When ordered In0.875Al0.125As [F-43m, No. 216] is calculated with DFT-r2SCAN, the Frohlich coupling (hole) is 0.23 and the Frohlich coupling (electron) is 0.059. When SrAu2SnS4 [I222, No. 23] is calculated with r2SCAN + spin-orbit coupling (remark: The undoped crystal's own electrons and holes change the coefficient by 10 μV/K or more up to 10¹⁸ per cm³ at 900 K, and the second set's often at heavier doping and lower temperature too. Those values hang on the gap, and on giving electrons and holes the same relaxation time. r2SCAN usually makes a gap too narrow. HSE06 gives these bands a gap of 1.50 eV), the undoped Seebeck coefficient (a, 600 K) is -644 μV/K, the undoped Seebeck coefficient (a, 900 K) is -409 μV/K, the undoped Seebeck coefficient (b, 600 K) is -164 μV/K, the undoped Seebeck coefficient (b, 900 K) is -72 μV/K, the undoped Seebeck coefficient (c, 600 K) is 289 μV/K and the undoped Seebeck coefficient (c, 900 K) is 264 μV/K. When La4MnSi3O13 [P63, No. 173] (temperature: 300 K) is calculated with r2SCAN+U, the frequency below which heat is carried (50%) is 50 cm-1 and the frequency below which heat is carried (90%) is 154 cm-1. When C3H4KN7O [P21, No. 4] is calculated with r2SCAN+rVV10 and r2SCAN (remark: signs depend on the cell's orientation), the piezoelectric stress coefficient (e14) is 0.06 C/m², the piezoelectric stress coefficient (e16) is 0.04 C/m², the piezoelectric stress coefficient (e21) is 0.07 C/m², the piezoelectric stress coefficient (e22) is 0.06 C/m², the piezoelectric stress coefficient (e23) is 0.35 C/m² and the piezoelectric stress coefficient (e25) is 0.11 C/m². We ran DFT-r2SCAN on ordered BaHf0.75Ti0.25O3 [Amm2, No. 38] (temperature: 300 K) and found that its lattice thermal conductivity within one 100 nm grain (a) is 3.2 W/(m K), its lattice thermal conductivity within one 100 nm grain (b) is 5.0 W/(m K) and its lattice thermal conductivity within one 100 nm grain (c) is 4.8 W/(m K). When Li2SO4·H2O [P21, No. 4] is calculated with DFT-r2SCAN, the highest polar longitudinal frequency is 3662 cm-1. When YAsS3 [Ama2, No. 40] (temperature: 300 K) is calculated with r2SCAN+rVV10, the frequency below which heat is carried (50%) is 36 cm-1 and the frequency below which heat is carried (90%) is 141 cm-1. We ran DFT-r2SCAN on ordered BeSn0.5Ge0.5P2 [I-4, No. 82] and found that its rms displacement at 298 K (P, c) is 0.077 Å and its rms displacement at 298 K (P, perpendicular to c) is 0.077 Å. We ran r2SCAN+rVV10 on GaS [R-3m, No. 166] and found that its rms displacement at 298 K (Ga, c) is 0.110 Å, its rms displacement at 298 K (Ga, perpendicular to c) is 0.095 Å, its rms displacement at 298 K (S, c) is 0.114 Å and its rms displacement at 298 K (S, perpendicular to c) is 0.090 Å. We ran r2SCAN + spin-orbit coupling on hole-type charge carriers in BaLaAlO4 [P212121, No. 19] and found that its Seebeck coefficient at 300 K (doping 1e+18 per cm³) is 751 μV/K, its Seebeck coefficient at 300 K (doping 1e+19 per cm³) is 553 μV/K, its Seebeck coefficient at 300 K (doping 1e+20 per cm³) is 355 μV/K and its Seebeck coefficient at 300 K (doping 1e+21 per cm³) is 159 μV/K. We ran r2SCAN and r2SCAN+rVV10 on Tl2CO3 [C2/m, No. 12] and found that its static dielectric constant is 16.0. When it is measured, the static permittivity is 17 (at 400 MHz). We ran DFT-r2SCAN on CaAu2GeSe2S2 [C2, No. 5] and found that its refractive indices for light polarised (along b) is 2.450, its refractive indices for light polarised (at θ = 57° from z and φ = 0° from x) is 2.537 and its refractive indices for light polarised (at θ = 33° from z and φ = 180° from x) is 2.760. When CuRuF6 [P-1, No. 2] is calculated with DFT-r2SCAN, the rms displacement at 298 K (Cu, a) is 0.092 Å, the rms displacement at 298 K (Cu, b) is 0.097 Å, the rms displacement at 298 K (Cu, c) is 0.087 Å, the rms displacement at 298 K (Ru, a) is 0.085 Å, the rms displacement at 298 K (Ru, b) is 0.085 Å and the rms displacement at 298 K (Ru, c) is 0.081 Å. We ran r2SCAN+rVV10 on Tl2CdSnS4 [I-42m, No. 121] (remark: without LO-TO splitting) and found that its highest zone-center phonon frequency is 352 cm-1. We ran r2SCAN + spin-orbit coupling on rock-salt LaAs [Fm-3m] (remark: The undoped crystal's own electrons and holes change the coefficient by 10 μV/K or more up to 10¹⁹ per cm³ at 300 K, up to 10²⁰ at 600 K and up to 10²⁰ at 900 K, and the second set's often at heavier doping and lower temperature too. Those values, of which some even have their sign reversed, hang on the overlap, and on giving electrons and holes the same relaxation time. r2SCAN can close a real gap. HSE06 gives these bands no gap) and found that its undoped Seebeck coefficient with scattering by density of states (300 K) is -63 μV/K, its undoped Seebeck coefficient with scattering by density of states (600 K) is -61 μV/K and its undoped Seebeck coefficient with scattering by density of states (900 K) is -63 μV/K. We ran r2SCAN + spin-orbit coupling on hole-type charge carriers in Au2O(SeO3)2 [Pba2, No. 32] (remark: The undoped crystal's own electrons and holes change the coefficient by 10 μV/K or more up to 10¹⁸ per cm³ at 900 K, and the second set's often at heavier doping and lower temperature too. Those values hang on the gap, and on giving electrons and holes the same relaxation time. r2SCAN usually makes a gap too narrow. HSE06 gives these bands a gap of 3.03 eV; The holes are so heavy that they may hop rather than move in bands, which the calculation assumes) and found that its Seebeck coefficient at 600 K (doping 1e+18 per cm³) is 816 μV/K, its Seebeck coefficient at 600 K (doping 1e+19 per cm³) is 617 μV/K, its Seebeck coefficient at 600 K (doping 1e+20 per cm³) is 418 μV/K and its Seebeck coefficient at 600 K (doping 1e+21 per cm³) is 215 μV/K.